Calculated properties

We ran r2SCAN+rVV10 shifted to the HSE06 gap on Tl3TmBi2Te6 [No. 12] and found that its refractive index at long wavelengths is 3.99, its electronic permittivity is 16.0, its refractive index at 589 nm is 6.38, its birefringence at long wavelengths is 0.043, its birefringence at 589 nm is 0.678 and its onset of direct absorption at 1 per μm is 1.43 eV.
When SrPdCuSi2 [No. 119] is calculated with DFT (r2SCAN), the plasma frequency is 5.39 eV, the rms Fermi velocity is 6.79 ×10⁵ m/s, the resistivity times mean free path is 12.3 ×10⁻¹⁶ Ω m², the lowest plasma frequency is 5.12 eV, the highest plasma frequency is 5.90 eV and the resistivity times mean free path along best axis is 10.7 ×10⁻¹⁶ Ω m².
We ran r2SCAN shifted to the HSE06 gap on Cs2MgH4 [No. 62] and found that its onset of direct absorption at 1 per μm is 4.91 eV, its theoretical onset above band gap is 0.05 eV, its onset of direct absorption at 10 per μm is 5.11 eV, its direct absorption at 589 nm is 0.00 per μm and its efficiency of an ideal solar cell 0.5 μm thick by direct absorption is 0.0 %.
We ran DFT (r2SCAN) on xanthoconite Ag3AsS3 and found that its band centre from the valence band top (filled shells, S 3p) is -3.20 eV.
We ran DFT (r2SCAN) on Na4AgPd3O8 [No. 12] and found that its mean Bader basin volume (Na) is 8.0 Å³, its mean Bader basin volume (Ag) is 16.9 Å³, its mean Bader basin volume (Pd) is 13.2 Å³ and its mean Bader basin volume (O) is 12.8 Å³.
When Y3Ag2Au [No. 164] is calculated with DFT (r2SCAN), the unscreened plasma energy of free electrons is 4.67 eV, the least unscreened plasma energy over polarisations is 4.55 eV, the lowest plasmon is 11.59 eV, the plasmonic quality −ε1/ε2 at 633 nm is 0.66, the sunlight absorbed by an opaque piece is 39 % and the daylight through a 10 nm film is 55 %.
We ran DFT (r2SCAN) on C14H16N2 [P21/c] and found that its r2SCAN gap without the coupling is 3.27 eV.
When Sr2CaLaO4 [No. 10] is calculated with DFT (r2SCAN), the volume is 16.3 Å³/atom.
When Sc4TiCu5 [No. 123] is calculated with DFT (r2SCAN) (remark: metallic, and in good metals electrons carry most of the heat), the bulk over shear modulus is 2.37, the longitudinal sound speed is 5.38 km/s, the transverse sound speed is 2.79 km/s, the mean sound speed is 3.13 km/s, the Debye temperature is 366 K and the minimum lattice thermal conductivity is 0.94 W/(m K).
We ran DFT (r2SCAN) on Y6As5F [No. 12] and found that its permittivity at 633 nm (ε1) is 8.8 and its permittivity at 633 nm (ε2) is 3.6.
We ran DFT (r2SCAN) on Mg4Ag2In5 [No. 10] and found that its formation energy is -0.14 eV/atom.
When AsSBr [No. 14] is calculated with r2SCAN+rVV10 shifted to the HSE06 gap, the refractive index at 589 nm (at 3° from a) is 2.45, the refractive index at 589 nm (along b) is 2.79 and the refractive index at 589 nm (nearly perpendicular to the ab plane) is 2.81.
We ran hybrid DFT (HSE06) on C6H14N4O4S [No. 15] and found that its theoretical least direct gap is 6.43 eV and its theoretical band gap with spin-orbit coupling is 6.43 eV.
We ran DFT (r2SCAN) on CaCuMg6O8 [No. 123] and found that its theoretical whole band gap of the insulating spin is 3.07 eV.
When TlInS2 [R-3m] is calculated with DFT (r2SCAN), the mean Bader charge (Tl) is 0.61 e, the mean Bader charge (In) is 1.43 e and the mean Bader charge (S) is -1.02 e.
When NH4NaLi2(SO4)2 [C2] is calculated with hybrid DFT (HSE06), the theoretical band gap is 7.16 eV.
When MgAu6Ge [No. 123] is calculated with DFT (r2SCAN), the unscreened plasma energy of free electrons is 5.78 eV, the least unscreened plasma energy over polarisations is 5.65 eV, the plasmonic quality −ε1/ε2 at 633 nm is 0.93, the sunlight absorbed by an opaque piece is 27 %, the daylight through a 10 nm film is 30 % and the width of hyperbolic range is 0.00 eV.
We ran r2SCAN+rVV10 on CsPb2GaCl8 [No. 2] and found that its formation energy is -1.58 eV/atom.
When MnTaS4 [No. 12] is calculated with r2SCAN+rVV10, the electrons per atom (filled shells, Mn 3d) is 5.3, the band centre from the Fermi level (filled shells, Mn 3d) is -3.75 eV, the electrons per atom (filled shells, Ta 5d) is 3.6, the electrons per atom (filled shells, S 3p) is 4.5 and the band centre from the Fermi level (filled shells, S 3p) is -3.60 eV.
When Dy3Cu4Sn4 [No. 71] is calculated with DFT (r2SCAN), the colour CIELAB (L*) is 75, the colour CIELAB (a*) is -1, the colour CIELAB (b*) is -2 and the colour CIELAB (C*) is 2.
When LaScAl6 [P-6m2] is calculated with DFT (r2SCAN), the permittivity at 633 nm (ε1) is 1.1 and the permittivity at 633 nm (ε2) is 35.
When ScB2C2 [No. 55] is calculated with DFT (r2SCAN), the electrons per atom (filled shells, Sc 3d) is 1.7, the band centre from the Fermi level (filled shells, Sc 3d) is -3.55 eV, the electrons per atom (filled shells, B 2p) is 2.4, the band centre from the Fermi level (filled shells, B 2p) is -5.72 eV, the electrons per atom (filled shells, C 2p) is 3.3 and the band centre from the Fermi level (filled shells, C 2p) is -5.27 eV.
When Y6As2P3Se [C2/m] is calculated with DFT (r2SCAN), the unscreened plasma energy of free electrons is 3.37 eV, the least unscreened plasma energy over polarisations is 3.28 eV, the lowest plasmon is 1.00 eV, the width of clear window above plasmon is 0.43 eV, the sunlight absorbed by an opaque piece is 65 % and the daylight through a 10 nm film is 44 %.
When FeCo2Ir9 [No. 123] is calculated with DFT (r2SCAN), the volume is 13.6 Å³/atom.
We ran DFT (r2SCAN) on PrPt [No. 62] and found that its absorption of a small sphere in water (400 to 700 nm) is 14 μm²/μm³ and its absorption of a small sphere in water (700 to 1350 nm) is 7.9 μm²/μm³.
We ran r2SCAN+rVV10 on Ag3CuCl8 [No. 12] and found that its hole mass (along c) is 1.6 m_e and its hole mass (along b) is 2.1 m_e.
We ran DFT (r2SCAN) on Pt9AgIn2 [No. 123] and found that its colour CIELAB (L*) is 85, its colour CIELAB (a*) is -2, its colour CIELAB (b*) is 6 and its colour CIELAB (C*) is 6.
When RhAl7 [No. 225] is calculated with DFT (r2SCAN), the shear modulus is 44.8 GPa, the Young's modulus is 120 GPa, the Poisson ratio is 0.33, the density is 4.02 g/cm³, the hydrostatic bulk modulus is 120 GPa and the universal anisotropy index is 1.0.
We ran DFT (r2SCAN) on Mg4Zn3Sn [No. 123] and found that its nearest neighbours (Mg–Zn) is 2.84 Å and its nearest neighbours (Mg–Sn) is 3.06 Å.
We ran DFT (r2SCAN) on Zr3S [No. 63] and found that its absorption of a small sphere in water (400 to 700 nm) is 14 μm²/μm³ and its absorption of a small sphere in water (700 to 1350 nm) is 4.2 μm²/μm³.
When SrSnCl4 [No. 119] is calculated with r2SCAN+rVV10, the electron mass (in the ab plane) is 0.33 m_e and the electron mass (along c) is 12 m_e.
We ran DFT (r2SCAN) on TbMn2 [No. 63] and found that its plasma frequency is 2.32 eV, its rms Fermi velocity is 2.21 ×10⁵ m/s, its resistivity times mean free path is 21.8 ×10⁻¹⁶ Ω m², its lowest plasma frequency is 1.86 eV, its highest plasma frequency is 2.89 eV and its resistivity times mean free path along best axis is 14.8 ×10⁻¹⁶ Ω m².